Relaxed structures from a DFT study of Ga on Si's site at the C core of the 90° Shockley partial in SiC (F-43m)

They can include metastable forms and reference structures, such as a clean host or a free molecule. Learned potentials proposed many of the starting structures, and made any amorphous part.

The defect in the dipole's cell (C288GaSi287, charge +1), relaxed in r2SCAN:
576
Lattice="15.0888 -15.1411 0.0158 16.9147 15.1411 -0.0209 0 0 12.3218" pbc="T T T"
C 8.443 -7.883 0.014
C 15.645 -5.362 0.004
C 20.929 -5.38 0.006
Si 22.703 -4.782 0.021
Si 6.601 -4.703 0.01
C 22.756 -2.901 0.023
C 27.852 -2.92 0.008
C 6.528 -2.803 0.005
C 12.187 -2.823 0.001
Si 2.88 -2.2 0.008
Si 14.03 -2.202 0.002
C 2.633 -0.308 0.022
C 14.278 -0.315 0.004
Si 6.044 0.374 0.025
C 16.264 2.211 0
C 27.297 2.155 0.015
Si 18.072 2.843 -0.005
Si 29.054 2.829 -0.004
Si 12.824 2.903 -0.002
C 18.151 4.734 -0.001
C 23.55 4.679 0.021
C 12.864 4.763 0.004
Si 25.35 5.321 -0.003
Si 14.632 5.38 0.001
Si 19.956 5.35 -0.002
C 9.342 7.243 -0.003
C 14.637 7.255 0.004
C 19.967 7.254 0.001
Si 11.107 7.855 0.018
Si 16.404 7.887 -0.002
Si 21.756 7.889 0.006
C 11.085 9.713 0.046
C 16.367 9.775 -0.006
C 21.731 9.796 -0.002
Si 12.831 10.355 0.005
Si 18.131 10.407 -0.009
C 18.038 12.3 -0.017
Si 14.475 12.906 -0.018
Si 10.93 0.506 0.112
Si 23.563 2.742 0.062
Si 24.529 -2.326 0.174
C 25.065 -0.514 0.618
Si 8.788 0.517 1.192
C 26.599 -0.5 1.321
C 13.067 -12.935 1.548
Si 14.819 -12.292 1.55
C 14.742 -10.404 1.547
C 20.033 -10.365 1.531
Si 11.13 -9.809 1.549
Si 16.505 -9.767 1.546
C 11.131 -7.888 1.546
C 16.493 -7.882 1.544
C 21.778 -7.881 1.538
Si 12.928 -7.257 1.546
Si 23.548 -7.289 1.55
Si 18.262 -7.247 1.543
C 12.965 -5.352 1.546
C 18.293 -5.368 1.542
C 7.55 -5.3 1.546
Si 9.365 -4.673 1.51
Si 14.772 -4.732 1.545
Si 20.069 -4.75 1.544
C 20.15 -2.868 1.538
C 14.875 -2.837 1.546
C 9.405 -2.734 1.456
Si 11.325 -2.164 1.526
Si 16.697 -2.205 1.538
C 22.171 -0.382 1.486
C 16.929 -0.319 1.524
Si 18.762 0.313 1.495
Si 30.179 0.314 1.509
C 3.264 2.232 1.532
C 13.636 2.223 1.54
C 18.954 2.199 1.526
C 8.445 2.32 1.471
Si 26.272 2.72 1.549
Si 20.799 2.802 1.526
Si 4.98 2.913 1.513
Si 15.423 2.854 1.539
Si 10.201 2.953 1.529
C 15.492 4.738 1.541
C 20.846 4.708 1.539
C 26.245 4.663 1.536
C 10.218 4.795 1.538
Si 6.696 5.409 1.509
Si 11.991 5.385 1.544
Si 17.278 5.369 1.538
C 17.291 7.26 1.539
C 22.667 7.251 1.546
Si 13.751 7.874 1.546
Si 19.073 7.888 1.538
C 13.718 9.748 1.548
C 19.043 9.787 1.534
Si 15.466 10.395 1.535
Si 20.821 10.427 1.534
C 15.378 12.28 1.523
Si 17.115 12.928 1.522
C 16.903 14.821 1.515
Si 7.544 -7.241 1.555
C 23.545 -5.446 1.558
Si 25.296 -4.839 1.626
C 3.828 -2.812 1.554
Si 21.927 -2.269 1.552
Si 26.97 -2.333 1.557
Si 5.609 -2.156 1.566
C 5.337 -0.263 1.608
C 11.718 -0.296 1.585
Si 13.491 0.339 1.553
Si 3.471 0.35 1.559
Si 22.658 5.32 1.559
C 11.99 7.243 1.555
C 25.269 -3.002 1.718
C 24.384 2.102 1.669
Si 23.924 0.231 1.87
C 9.085 -0.278 2.924
Si 8.59 -2.12 3.03
C 29.289 -0.338 3.009
Si 21.343 0.27 3.016
Si 27.405 0.263 2.962
Si 7.579 2.959 3.019
C 7.58 4.803 3.045
C 15.723 -12.925 3.088
Si 17.464 -12.279 3.09
C 12.054 -10.423 3.087
C 17.398 -10.399 3.085
Si 13.833 -9.782 3.086
Si 19.148 -9.754 3.08
C 8.442 -7.887 3.094
C 13.824 -7.886 3.085
C 19.134 -7.886 3.082
Si 15.607 -7.255 3.084
Si 20.896 -7.269 3.08
Si 10.235 -7.239 3.083
C 15.646 -5.365 3.083
C 20.905 -5.415 3.084
C 10.256 -5.304 3.072
Si 22.672 -4.843 3.091
Si 6.652 -4.651 3.091
Si 12.079 -4.71 3.085
Si 17.433 -4.734 3.082
C 22.677 -3.02 3.088
C 27.855 -2.906 3.103
C 12.158 -2.805 3.093
C 17.533 -2.847 3.079
C 6.648 -2.672 3.09
Si 2.87 -2.201 3.087
Si 14.021 -2.196 3.087
Si 19.328 -2.222 3.076
C 2.636 -0.307 3.086
C 14.279 -0.31 3.103
C 19.542 -0.335 3.054
Si 0.824 0.327 3.07
Si 16.102 0.327 3.079
Si 10.864 0.36 3.099
C 11.011 2.241 3.062
C 16.277 2.212 3.075
C 21.655 2.156 3.094
C 27.251 2.161 3.063
C 5.827 2.347 3.065
Si 18.088 2.841 3.07
Si 29.036 2.817 3.058
Si 12.789 2.863 3.076
C 12.845 4.737 3.082
C 18.157 4.735 3.076
C 23.546 4.68 3.125
Si 25.352 5.32 3.083
Si 9.344 5.406 3.074
Si 14.621 5.367 3.08
Si 19.96 5.354 3.079
C 14.63 7.245 3.084
C 9.34 7.253 3.082
C 19.977 7.264 3.077
Si 11.111 7.849 3.101
Si 16.399 7.883 3.079
Si 21.773 7.898 3.082
C 11.095 9.696 3.129
C 16.363 9.771 3.075
C 21.763 9.829 3.073
Si 12.831 10.358 3.094
Si 18.127 10.404 3.072
C 18.032 12.297 3.063
Si 14.47 12.916 3.055
Si 5.992 0.507 3.187
Si 23.537 2.753 3.188
Si 24.36 -2.349 3.268
C 23.846 -0.518 3.732
Si 8.124 0.522 4.277
C 22.303 -0.503 4.404
C 26.74 -0.384 4.545
C 13.047 -12.938 4.62
Si 14.81 -12.297 4.625
C 14.737 -10.408 4.627
C 20.033 -10.362 4.629
Si 11.148 -9.786 4.628
Si 16.502 -9.77 4.626
C 11.141 -7.874 4.622
C 16.49 -7.886 4.625
C 21.78 -7.878 4.621
Si 12.934 -7.251 4.624
Si 18.259 -7.252 4.622
Si 23.549 -7.279 4.637
Si 7.543 -7.242 4.636
C 12.97 -5.351 4.621
C 18.288 -5.375 4.623
C 23.547 -5.429 4.644
C 7.55 -5.303 4.631
Si 20.063 -4.764 4.622
Si 9.363 -4.675 4.624
Si 14.775 -4.731 4.623
C 20.136 -2.892 4.62
C 3.814 -2.826 4.62
C 14.879 -2.84 4.622
C 9.4 -2.736 4.624
Si 21.909 -2.327 4.611
Si 26.962 -2.272 4.632
Si 5.585 -2.16 4.625
Si 11.293 -2.164 4.649
Si 16.697 -2.205 4.619
C 16.926 -0.319 4.617
Si 3.423 0.348 4.637
Si 13.441 0.345 4.642
Si 18.741 0.317 4.601
Si 30.154 0.311 4.569
C 3.26 2.233 4.618
C 13.627 2.223 4.618
C 18.941 2.205 4.614
C 8.436 2.322 4.556
Si 20.778 2.817 4.622
Si 26.342 2.802 4.635
Si 4.979 2.918 4.621
Si 10.195 2.914 4.596
Si 15.421 2.851 4.614
C 15.491 4.736 4.619
C 20.838 4.719 4.624
C 26.281 4.71 4.619
C 10.215 4.77 4.609
Si 22.65 5.334 4.649
Si 6.699 5.409 4.596
Si 11.986 5.376 4.625
Si 17.278 5.366 4.617
C 11.989 7.236 4.638
C 17.29 7.257 4.617
C 22.664 7.259 4.627
Si 13.751 7.869 4.626
Si 19.073 7.884 4.618
C 13.72 9.741 4.627
C 19.04 9.782 4.611
Si 15.466 10.396 4.615
Si 20.817 10.419 4.611
C 15.376 12.286 4.601
Si 17.114 12.93 4.6
C 16.897 14.824 4.581
Si 25.305 -4.826 4.683
C 25.282 -2.979 4.738
C 5.198 -0.285 4.675
C 11.57 -0.274 4.689
C 24.559 2.141 4.728
Si 24.99 0.258 4.954
C 7.826 -0.287 5.994
Si 8.324 -2.154 6.103
C 19.626 -0.339 6.101
C 29.368 -0.341 6.124
Si 21.516 0.263 6.052
Si 27.568 0.265 6.08
C 21.686 2.157 6.138
C 5.874 2.259 6.146
Si 18.071 2.843 6.15
Si 7.584 2.945 6.107
C 7.579 4.793 6.13
Si 9.345 5.394 6.148
C 18.037 12.3 6.144
Si 14.473 12.908 6.142
C 15.714 -12.925 6.168
Si 17.457 -12.278 6.17
C 12.057 -10.415 6.169
C 17.397 -10.395 6.166
Si 13.834 -9.778 6.169
Si 19.147 -9.737 6.162
C 8.443 -7.881 6.176
C 13.825 -7.882 6.166
C 19.139 -7.869 6.163
Si 15.607 -7.253 6.165
Si 10.239 -7.247 6.165
Si 20.908 -7.249 6.162
C 15.644 -5.362 6.165
C 20.929 -5.381 6.166
C 10.271 -5.328 6.152
Si 22.703 -4.783 6.183
Si 6.602 -4.703 6.17
Si 12.089 -4.721 6.162
Si 17.433 -4.733 6.163
C 22.755 -2.902 6.184
C 27.85 -2.918 6.167
C 6.529 -2.803 6.165
C 12.187 -2.823 6.162
C 17.536 -2.845 6.16
Si 2.88 -2.2 6.169
Si 14.03 -2.202 6.163
Si 19.338 -2.219 6.153
C 2.633 -0.308 6.183
C 14.277 -0.315 6.163
Si 0.811 0.327 6.158
Si 16.088 0.325 6.151
Si 6.044 0.375 6.186
C 16.263 2.211 6.153
C 27.281 2.157 6.16
C 11.059 2.342 6.153
Si 23.559 2.746 6.23
Si 29.045 2.829 6.15
Si 12.824 2.903 6.158
C 18.15 4.734 6.158
C 23.549 4.683 6.186
C 12.863 4.763 6.165
Si 25.35 5.324 6.167
Si 14.632 5.379 6.162
Si 19.955 5.351 6.166
C 9.342 7.243 6.158
C 14.637 7.255 6.165
C 19.967 7.255 6.159
Si 11.107 7.855 6.18
Si 16.404 7.887 6.159
Si 21.756 7.89 6.163
C 11.085 9.714 6.208
C 16.367 9.775 6.155
C 21.731 9.797 6.152
Si 12.831 10.356 6.166
Si 18.131 10.407 6.152
Si 24.528 -2.327 6.331
Si 10.931 0.506 6.271
C 25.06 -0.515 6.761
Si 8.786 0.517 7.355
C 26.595 -0.498 7.474
C 9.405 -2.731 7.617
C 8.446 2.32 7.632
C 13.058 -12.936 7.705
Si 14.813 -12.293 7.709
C 14.74 -10.405 7.708
C 20.032 -10.365 7.692
Si 11.124 -9.81 7.712
Si 16.504 -9.768 7.707
C 11.132 -7.886 7.707
C 16.493 -7.883 7.705
C 21.778 -7.88 7.699
Si 12.928 -7.257 7.707
Si 23.548 -7.288 7.711
Si 7.545 -7.234 7.718
Si 18.262 -7.247 7.704
C 12.966 -5.352 7.707
C 18.293 -5.368 7.703
C 23.544 -5.445 7.719
C 7.551 -5.293 7.706
Si 9.366 -4.67 7.672
Si 14.771 -4.732 7.706
Si 20.07 -4.749 7.706
C 20.151 -2.869 7.699
C 3.829 -2.812 7.714
C 14.873 -2.838 7.707
Si 21.929 -2.264 7.714
Si 26.967 -2.329 7.715
Si 5.61 -2.155 7.726
Si 11.325 -2.163 7.687
Si 16.694 -2.206 7.699
C 22.175 -0.38 7.651
C 11.717 -0.295 7.745
C 16.922 -0.32 7.684
Si 13.491 0.34 7.713
Si 18.754 0.312 7.657
Si 30.174 0.314 7.67
Si 3.471 0.35 7.72
C 24.435 2.072 7.743
C 3.263 2.232 7.693
C 13.637 2.223 7.699
C 18.932 2.199 7.677
Si 26.255 2.713 7.706
Si 20.778 2.796 7.697
Si 4.979 2.913 7.675
Si 15.424 2.854 7.698
Si 10.201 2.953 7.69
C 15.493 4.737 7.701
C 20.846 4.71 7.7
C 26.245 4.665 7.698
C 10.218 4.795 7.699
Si 22.661 5.341 7.731
Si 6.696 5.41 7.67
Si 11.991 5.385 7.705
Si 17.278 5.368 7.699
C 11.99 7.243 7.717
C 17.292 7.259 7.7
C 22.663 7.272 7.698
Si 13.751 7.874 7.707
Si 19.075 7.888 7.699
C 13.717 9.749 7.708
C 19.044 9.788 7.695
Si 15.466 10.395 7.696
Si 20.822 10.427 7.694
C 15.377 12.281 7.683
Si 17.114 12.929 7.682
C 16.9 14.821 7.675
Si 25.295 -4.836 7.787
C 5.337 -0.262 7.768
C 25.267 -2.998 7.878
Si 23.932 0.253 8.024
C 9.087 -0.277 9.086
Si 27.397 0.266 9.126
C 15.72 -12.925 9.248
C 12.052 -10.424 9.248
C 17.397 -10.399 9.246
Si 13.83 -9.783 9.247
Si 19.148 -9.754 9.241
C 13.824 -7.887 9.246
C 19.134 -7.886 9.243
Si 15.606 -7.256 9.245
Si 20.897 -7.268 9.241
Si 10.238 -7.23 9.244
C 15.644 -5.367 9.244
C 20.906 -5.415 9.245
C 10.26 -5.297 9.233
Si 12.081 -4.707 9.246
Si 17.431 -4.736 9.243
C 22.679 -3.018 9.25
C 17.529 -2.852 9.24
Si 2.87 -2.202 9.247
Si 14.02 -2.196 9.248
Si 19.321 -2.226 9.236
Si 8.59 -2.119 9.191
C 2.635 -0.307 9.247
C 19.527 -0.349 9.214
C 29.285 -0.338 9.17
Si 0.822 0.327 9.23
Si 16.099 0.326 9.24
Si 21.322 0.271 9.175
C 21.54 2.12 9.246
C 11.012 2.241 9.224
C 16.271 2.211 9.236
C 27.245 2.16 9.225
C 5.827 2.347 9.226
Si 18.082 2.84 9.231
Si 29.027 2.816 9.219
Si 12.791 2.862 9.237
Si 7.579 2.959 9.181
C 12.846 4.737 9.243
C 18.157 4.734 9.237
C 7.58 4.803 9.206
Si 25.342 5.338 9.243
Si 9.344 5.407 9.235
Si 14.622 5.366 9.241
Si 19.963 5.353 9.24
C 14.631 7.245 9.245
C 9.34 7.253 9.243
C 19.978 7.265 9.238
Si 16.4 7.882 9.24
Si 21.774 7.904 9.243
C 16.364 9.77 9.236
C 21.763 9.835 9.234
Si 18.128 10.404 9.233
C 18.032 12.297 9.223
Si 14.468 12.916 9.216
Si 17.462 -12.279 9.25
C 8.454 -7.866 9.255
Si 22.673 -4.84 9.252
Si 6.653 -4.648 9.253
C 27.853 -2.905 9.263
C 12.159 -2.802 9.254
C 6.649 -2.669 9.251
C 14.276 -0.31 9.264
Si 10.865 0.36 9.261
Si 5.992 0.507 9.348
C 23.55 4.797 9.278
Si 11.111 7.851 9.262
C 11.094 9.698 9.29
Si 12.83 10.36 9.254
Si 24.36 -2.338 9.43
Ga 23.522 2.761 9.376
C 23.852 -0.509 9.896
Si 8.124 0.522 10.439
C 22.304 -0.499 10.56
C 26.744 -0.388 10.715
Si 30.153 0.31 10.729
C 8.437 2.322 10.718
C 16.897 14.824 10.742
C 13.045 -12.939 10.781
Si 14.808 -12.298 10.785
C 14.737 -10.408 10.788
C 20.032 -10.363 10.79
Si 11.144 -9.787 10.787
Si 16.502 -9.771 10.786
C 11.141 -7.873 10.783
C 16.49 -7.886 10.786
C 21.78 -7.878 10.782
Si 12.933 -7.251 10.785
Si 18.259 -7.252 10.783
Si 23.549 -7.278 10.798
Si 7.543 -7.236 10.795
C 12.97 -5.351 10.782
C 18.288 -5.375 10.784
C 23.547 -5.428 10.805
C 7.551 -5.297 10.793
Si 20.063 -4.763 10.783
Si 25.304 -4.823 10.844
Si 9.364 -4.672 10.785
Si 14.774 -4.732 10.784
C 20.136 -2.893 10.78
C 3.815 -2.826 10.783
C 14.878 -2.841 10.783
C 9.401 -2.733 10.785
Si 21.91 -2.322 10.77
Si 26.965 -2.273 10.795
Si 5.585 -2.159 10.786
Si 11.293 -2.163 10.811
Si 16.695 -2.206 10.78
C 5.198 -0.284 10.835
C 16.92 -0.321 10.779
Si 3.423 0.348 10.798
Si 13.441 0.345 10.804
Si 18.735 0.316 10.76
C 3.259 2.233 10.778
C 13.628 2.223 10.781
C 18.921 2.204 10.784
Si 20.763 2.809 10.77
Si 26.343 2.794 10.812
Si 4.979 2.917 10.782
Si 10.196 2.914 10.758
Si 15.422 2.85 10.777
C 15.491 4.735 10.781
C 20.84 4.718 10.783
C 26.279 4.708 10.778
C 10.215 4.771 10.77
Si 22.654 5.35 10.796
Si 6.698 5.409 10.757
Si 11.987 5.376 10.786
Si 17.279 5.364 10.778
C 11.989 7.236 10.798
C 17.291 7.256 10.779
C 22.659 7.278 10.797
Si 13.751 7.869 10.786
Si 19.074 7.883 10.778
C 13.72 9.741 10.787
C 19.041 9.782 10.773
Si 15.466 10.396 10.775
Si 20.818 10.419 10.774
C 15.375 12.285 10.762
Si 17.114 12.93 10.761
C 25.283 -2.976 10.902
C 11.571 -0.273 10.851
C 24.624 2.102 10.995
Si 24.997 0.256 11.134
C 7.825 -0.287 12.154
Si 21.517 0.264 12.202
Si 27.574 0.263 12.246
C 15.715 -12.925 12.328
Si 17.458 -12.278 12.331
C 12.059 -10.414 12.33
C 17.397 -10.395 12.327
Si 13.835 -9.777 12.329
Si 19.147 -9.737 12.323
C 13.825 -7.882 12.327
C 19.139 -7.868 12.324
Si 15.608 -7.253 12.326
Si 10.239 -7.248 12.323
Si 20.908 -7.249 12.323
C 10.271 -5.329 12.313
Si 12.089 -4.721 12.323
Si 17.433 -4.733 12.323
C 17.536 -2.845 12.32
Si 8.324 -2.153 12.264
Si 19.338 -2.219 12.311
C 19.627 -0.339 12.26
C 29.372 -0.342 12.287
Si 0.812 0.326 12.318
Si 16.089 0.325 12.313
C 21.688 2.156 12.293
C 5.874 2.259 12.306
C 11.06 2.342 12.314
Si 7.584 2.945 12.268
C 7.579 4.793 12.291
Si 9.345 5.394 12.309
